1. titanium vanadium carbide Ti5VC3 (#12): DFT-r2SCAN formation energy from the elements -0.70 eV/atom
2. Ti6V4Fe3Ir3Bi2 (#119): DFT-r2SCAN formation energy from the elements -0.41 eV/atom
3. ScTi5N3 (C2/m), neutral N vacancy: DFT-r2SCAN total magnetic moment change ΔM upon vacancy formation 0.00 μ_B
4. manganese iron silicide Mn3FeSi4 (#146): DFT-r2SCAN B_0 190 GPa
5. Ni8Ir2Zn8PbTe2 (#139): DFT-r2SCAN B_0 102 GPa
6. ThMnNi4 (Cmmm): DFT-r2SCAN max. atomic moment 3.49 μ_B, magnetization 0.62 T, Fermi-level spin polarization magnitude 29 %, E(lowest non-FM order) − E(FM) 63 meV per magnetic atom
7. LaInTe2 (R-3m): DFT-HSE06 theoretical E_g (direct) 1.56 eV, theoretical band gap with SOC 0.52 eV
8. MnPd5Cd2 (C2/m): DFT-r2SCAN rigidity modulus 45 GPa, Young's modulus (Y) 122 GPa
9. MgNiGe2O6 (C2/c), (110) surface: DFT-r2SCAN E_vac − E_VBM 6.52 eV
10. Mg4TeSe3 (#160): the study of doping limits (r²SCAN+rVV10, against HSE06's band edges) n-type doping limit below the CBM -0.62 eV, p-type Fermi level limit above E_v -0.07 eV, minimum of the electron and hole doping limits -0.62 eV
11. PmAl3 (P63/mmc): DFT-r2SCAN cell volume per atom 20.7 Å3/atom
12. Mn3Fe2Ge2Si (#63), double counting: fixed, kelvin: 600: r²SCAN+DMFT at 600 K with a fixed double counting, paramagnetic energy gap from paramagnetic DMFT 0.0 eV, largest DMFT instantaneous on-site magnetic moment (z component) 3.06 μ_B
13. c-In2O3, V(In)^{×}, in the indium-rich limit: DFT-r2SCAN E_f 8.54 eV
14. TiSi6(BH4)4F24 (#5): r²SCAN+rVV10 cell volume per atom 12.2 Å3/atom
15. K-Pd-Ag compound KPd11Ag24 (#8): DFT-r2SCAN formation energy from the elements -0.02 eV/atom
16. WB2S4(01-16) (#156): r²SCAN+rVV10 (remark: may be polar) surface energy σ 0.92 J m⁻²